DFT results

Crystal & Symmetry & System & Method & Remark & Result \\
\hline
Li2CaMgCl6 & R3 & - & DFT (PBEsol) & - & mean electron effective mass 0.42 electron masses \\
BaCaSr2Au8 & C2/m & - & HISS & - & volume 26.0 Å³ per atom \\
LaAgSi & I41md & +2.4% biaxial (001) strain at constant perpendicular cell length & DFT (PBEsol) & - & theoretical band gap 0.00 eV \\
Sc2Se2Te & Immm & - & vdW-DF-C09 & - & theoretical band gap 0.49 eV \\
Ag2In2Sb & P-3m1 & - & DFT (PBEsol) & - & formation energy 0.07 eV per atom \\
HgZn4S5 & I-4 & +1.6% biaxial strain parallel to (001) & r2SCAN meta-GGA & - & theoretical smallest direct gap 1.790 eV \\
YCo2SiP & I4mm & - & rev-vdW-DF2 & - & density of states within about 0.2 eV of the Fermi level 0.712 states/eV per atom; spin polarisation near the Fermi level 27.11 %; largest spin moment on one atom 0.300 μB \\
RbVBr6 & C2/m & on the lattice of CsVBr6 & DD-r2SCANH & - & theoretical band gap 1.45 eV \\
La2Ir2Zn & Immm & - & r2SCAN meta-GGA & - & formation energy -0.72 eV per atom \\
CaLa2TiO6 & C2/m & - & DFT (PBEsol) & - & elastic Debye temperature 420.0 K \\
NaLiNb2S4 & P-3m1 & - & optB88-vdW & - & formation energy -1.61 eV per atom \\
MgAl3 & Fmmm & - & PET-OMat-S (machine-learned potential) & - & highest zone-centre vibration of the computed cell 309.1 cm⁻¹ \\
Sr3CaH8 & I4/mmm & - & r2SCAN+D3(BJ)-ATM & - & mean electron effective mass 0.52 electron masses \\
YPt2Zn3 & Cmmm & - & r2SCAN meta-GGA & - & volume 17.0 Å³ per atom \\
BaCd2C3N6 & C2/m & - & evGW@r2SCAN & - & theoretical band gap 4.36 eV \\
MgTaZn & P4/nmm & - & SOGGA11 & - & density of states within about 0.2 eV of the Fermi level 0.541 states/eV per atom \\
Ti4IrAu & P4/mmm & - & r2SCAN+D3(BJ)-ATM+SOC & - & volume 16.0 Å³ per atom \\
Hg3Mg5S5Se3 & P3m1 & - & PET-MAD-S 1.6 (machine-learned potential) & - & volume 25.3 Å³ per atom \\
LuZn2In & Fm-3m & - & r2SCAN+SOC & - & volume 19.0 Å³ per atom \\
Ga3AlN3As & Pm & - & MACE-MPA-0 (machine-learned potential) & - & volume 13.9 Å³ per atom \\
Y2MnRu3Si4 & C222 & - & DFT (PBEsol) & doubtful: it relaxed to a cell whose proportions differ from the given one's by over 8% & formation energy -0.85 eV per atom \\
PdRh2 & I4/mmm & - & DFT (PBEsol) & - & resistivity at 300 K 9.6 μΩ cm \\
Sr2ZrO3F2 & P4/nmm & fixed Sr2TiO3F2 cell & HSE06 hybrid DFT & - & theoretical smallest direct gap 5.938 eV \\
Mo2ZrS3Te3 & P3m1 & fixed Hf2ZrS3Te3 cell & AM05+SOC & - & net magnetic moment 0.00 μB per atom \\
Pd3InSnSe2 & R-3m & - & DFT (PBEsol) & - & lowest optical phonon at the zone centre (negative if imaginary) 34.76 cm⁻¹; resistivity from phonons at 300 K (in the basal plane) 98.44 μΩ cm; resistivity from phonons at 300 K (along c) 140.0 μΩ cm; electron-phonon coupling constant λ 1.189; electrons' mean free path at 300 K 1.747 nm \\
Ru3Rh2Ag & P3m1 & - & r2SCAN+rVV10 & - & formation energy 0.16 eV per atom \\
HfZrRh2Sb2 & R3m & - & LAK & - & volume 21.4 Å³ per atom \\
FrCsPb2F6 & Fm-3m & -1.6% biaxial strain in the (111) plane & HSE06 hybrid DFT & - & lowest optical phonon at the zone centre (negative if imaginary) -67.27 cm⁻¹ \\
MoC (molybdenum monocarbide) & Cmcm & 4 GPa & DFT (PBEsol) & - & density of states within about 0.2 eV of the Fermi level 0.477 states/eV per atom; mean Fermi velocity 5.990 10⁵ m/s \\
LiS8 & C2/m & - & HSEsol & - & density of states within about 0.4 eV of the Fermi level 0.231 states/eV per atom \\
Cu2InAlSeS3 & P1 & - & GAM & - & theoretical band gap 0.93 eV \\
Ge4SnTe5 & R-3m & - & rev-vdW-DF2 & - & formation energy -0.17 eV per atom \\